Simulation summary

missing O atom with N added, near the boundary of amorphous HfO2 on amorphous In3GaZn2O8, at a depth of 0.5 Å in amorphous In3GaZn2O8 from interface 2 / HISS (remark: one site in one model; the defect moves or rebonds away from this site; a lower structure may be missing; includes a wider rearrangement of the stack; not checked against measurements) / binding energy E_b referenced to an isolated N atom, positive for a bound state, with the defect charge unchanged at +2: 1.51 eV / N binding energy with E_F at the valence band edge of a-In3GaZn2O8 (free-atom reference, positive = bound): 2.98 eV / energy required to remove the N atom to a free atom, with the Fermi level at midgap of amorphous In3GaZn2O8: 1.51 eV / N binding energy with E_F at the conduction band edge of a-In3GaZn2O8 (free-atom reference, positive = bound): 3.80 eV
rutile SnO2 (P42/mnm), Sb on Sn's site next to a vacancy of Sn, charge -3, atom: O with 2 Sn at 1.92 to 1.95 Å, 2.2 Å from the defect / HSE06 ΔSCF on r²SCAN geometries (remark: such values missed their lab check) / binding-energy shift of the O 1s photoemission peak from its position in the defect-free material: -2.66 eV
Cl-covered Ge(001)-2×1, reaction SiCl2(g) + Cl* → SiCl3* (insertion in a surface bond) at a surface Ge atom, 2.56 nm² cell / r²SCAN+rVV10 / change in activation energy on including ZPE, with the adsorbed state as the initial state: 0.00 eV / ZPE correction to the apparent activation barrier, measured from the separated reactants: 0.02 eV / zero-point vibrational energy (ZPVE) correction to the adsorption energy of the reactant before it reacts: 0.01 eV / change in the product's energy relative to the separated reactants on including ZPE: 0.07 eV
non-resonant production of the La⁺/Cl⁻ ion pair by electron impact on gaseous LaCl / ωB97M-V//ωB97X-D3(BJ) (remark: not checked against measurements; a ground state's spin is unsure; spin-contaminated; an atom's spin-orbit lowering may be too small) / 0 K thermochemical limit for the reaction: 7.02 eV
Ga-P bond breaking by H2O in the water-solvated Ga(OH)2(H2O)-PH2 cluster model of GaP, +2 explicit H2O, pure H2O, hydrolysis / DLPNO-CCSD(T)/CBS//B3LYP-D4 plus ωB97M-V/SMD solvation (remark: this method missed its lab check; in ωB97M-V/SMD it lies below a neighboring minimum, so is no barrier from that side; includes the metal's uptake of water; the metal may hold too few waters) / ΔG of TS2 vs. separated reactants (Ga–P cleavage, 25 °C): 19.3 kJ/mol
H2SO4-mediated Si–N bond cleavage in the Si(NHSiH3)2(OH)-NHSiH3 cluster model of SiN_x in water, associative route in 1 M pre-associated etchant with 3 extra explicit solvent waters / B3LYP-D4/C-PCM (remark: this method missed its lab check; ωB97M-V's Si-N barriers are far below those from measured etch rates) / Gibbs free energy increase at 25 °C between the two points that define the ωB97M-V barrier: 20.7 kJ/mol
HCOOH adsorbed on Ru(0001) precovered with 1 ML H in fcc hollows, adsorbed without dissociation, 0.99/nm² / r²SCAN+rVV10 / E_def,surf: 0.01 eV / adsorbate preparation energy: 0.00 eV / interaction energy between the deformed adsorbate and the deformed surface: -0.31 eV / nonlocal vdW term of the adsorption energy: -0.18 eV / ZPE change on adsorption: 0.01 eV / highest harmonic ν̃ of the adsorbate: 3566 cm-1
oxygen vacancy in Pt(111)/a-HfO2/Pt(111) stack, in a-HfO2, 3.7 Å from the outermost atomic plane of the electrode at interface 2, coordinated by 4 Hf, 9.9×10¹³ cm⁻² / LAK (remark: one site in one model; includes another atom's leaving its site; includes a wider rearrangement of the stack; run without spin; not checked against measurements) / formation energy at the Fermi energy of the electrode, using the O2 molecule as the chemical potential reference: 2.40 eV / energy to transfer this site's O into an inner interstitial site of the electrode (negative if energetically favourable): 3.37 eV / segregation energy of this site's O to the nearer interface (negative = segregation favored): 0.94 eV
a-InGaZnO (In:Ga:Zn = 4:1:1), O atom (bonded to 1 In, 1 Ga and 2 Zn; 2.91 Å from the defect) at interstitial H (charge -1; as H on metal; nearest metals In at 1.8 Å, In at 1.9 Å, Zn at 3.1 Å, In at 3.3 Å and Ga at 3.3 Å) / LAK on r²SCAN geometries (remark: such values missed their lab check; a learned potential made the glass; usually not the lowest form at this charge) / ¹⁷O quadrupolar coupling constant C_Q: 2.49 MHz
H/GaN(0001), reaction H2O(g) + H* → OH* + H2(g) (exchange with a surface group; the molecule's H atom bonds to the surface group's H atom, and the rest of the molecule stays on the surface) at a surface Ga atom, H adatoms at 0.75 per surface atom, 1.05 nm² cell / RPBE//r²SCAN+rVV10 (remark: not checked against measurements; a higher saddle may lie on the way; the saddle covers only part of the step) / transition-state energy relative to the adsorbed state: 0.79 eV / TS energy vs. separated reactants: 0.09 eV / activation energy of the reverse reaction starting from the adsorbed products: 0.15 eV
gas-phase reaction Ti(OMe)3(OtBu) → Ti(OMe)3 + OtBu / PBE0-D3(BJ) (remark: not checked against measurements) / bond dissociation energy at 298 K (as an enthalpy): 384.8 kJ/mol / molar reaction entropy Δ_rS_m at 298 K and 1 bar: 213 J/(mol K)
elementary step CH2C* + * → CHC* + H* on Ir(111) / rev-vdW-DF2 (remark: not checked against measurements) / Δ_rE for separately adsorbed species: 0.66 eV
single Ta atom adsorbed on Si(111) with a monolayer of H (one atop each top-layer Si atom), allowing chemical reaction with the surface / r²SCAN+rVV10 (remark: this method missed its lab check; it reacts with the surface, and a lower structure may well be missing) / single-atom adsorption strength relative to the gas-phase atom (higher = more strongly bound): 4.74 eV
dissociative electron capture by gaseous SiFClBrI to give SiClBrI⁻ and atomic fluorine / ωB97M-V//ωB97X-D3(BJ) (remark: not checked against measurements) / 0 K thermochemical limit for the reaction: 3.19 eV
amorphous SiO2 with 4.1 OH/nm², trimethoxy(propyl)silane adsorbed, at a gas pressure of 10 Pa, in a 1.45 nm² simulation cell / transition-state theory on optB88-vdW//r²SCAN+rVV10 (remark: not checked against measurements; one patch of a glass that a learned potential made; the slab has a lower form) / log10 of the equilibrium fractional coverage by the intact molecule at 250 °C, ignoring reactions: -0.9
the reaction cyclo[CH2CH2CH2CHCHCH]* → chd* + H* on Ru/Si-terminated CsCl-type RuSi(110), chd: 1,3-cyclohexadiene / rev-vdW-DF2 / TS C···H distance (bond cleavage): 1.66 angstrom / ν‡ (magnitude of the imaginary frequency, fixed slab): 609 cm-1 / total net Bader charge of the adsorbed species in the TS geometry: -0.28 e / ΔZPE‡ (forward): -0.14 eV
oxidative attack of Br2 on the In–Sb bond of the In(OH)2(H2O)–SbH2 cluster model of InSb in water, 3 further explicit waters, etchant at 1 mol/L / ωB97M-V/SMD//B3LYP-D4 (remark: this method missed its lab check; includes the metal's uptake of water; the metal may hold too few waters) / E_elec(RC) rel. to isolated reactants: -46.9 kJ/mol / ΔE_el(separated reactants → product complex): -361.5 kJ/mol
an isolated pair of neutral He and Sn atoms, lowest electronic state found, relative to the separate atoms / scalar-relativistic PBE0 (remark: not checked against measurements) / V(r = 2.4 Å): 0.074 eV / V(r = 2.6 Å): 0.024 eV
orthorhombic NiSi (Pnma), free-standing 0.42 nm diameter [100] nanowire, Ni3Si3 per period, 6 atoms in total / DFT (r2SCAN) (remark: partly reconstructed from the ideal cut) / broadened density of states at the Fermi level (E_F in the band gap): 0.0325 states/(eV atom)
bare monoclinic HfO2(-111), F atom (bonded to C; one of 3 alike) of intact adsorbed CF4, coverage 0.76 per nm² / r²SCAN ΔSCF on r²SCAN+rVV10 geometries (remark: not checked against measurements) / F 1s core-level shift with respect to C-bound F in gaseous CF4: -0.18 eV / F 1s binding-energy shift excluding final-state relaxation, relative to F bound to C in gaseous CF4: 0.85 eV / final-state term of ΔBE(F 1s) vs. gas-phase CF4 (reference F bonded to C): -1.03 eV
wz-AlN with B on 25% of all cation sites, added plane by plane to adjacent (0001) layers, fully relaxed Al36B12N48 supercell / DFT (PBEsol) (remark: the same calculation in r2SCAN+rVV10 missed its lab check) / high-frequency relative permittivity ε_∞ perpendicular to c: 4.64 / electronic contribution-only relative permittivity ε_∞,33, 3 ∥ c: 4.73
scission of surface-bound Ti(NH2)Cl3 into surface-bound TiCl3 and NH2 on the N/Ti termination of TiN(100) / r²SCAN+rVV10//rev-vdW-DF2 (remark: this method puts whole depositions too far uphill) / Δ_rE for separately adsorbed species: 1.65 eV
gas-phase reaction SeHEt → SeH2 + C2H4 / PBE0-D3(BJ) / absolute wavenumber of the transition state's imaginary normal mode: 927 cm-1 / C···H separation in the TS structure for the bond undergoing scission: 1.296 angstrom / Se···C separation in the TS structure for the bond undergoing scission: 2.720 angstrom / Se-H distance of the forming bond at the TS: 1.805 angstrom
S at the fcc Cu Σ5 (310)[001] symmetric tilt GB, one solute per 0.81 nm² of boundary area / DFT (r2SCAN) (remark: not checked against measurements) / free-surface segregation energy, ΔE_seg^FS, relative to substitutional solute in bulk Cu, for the lowest-energy site on either fracture surface (negative = segregation favored): -2.72 eV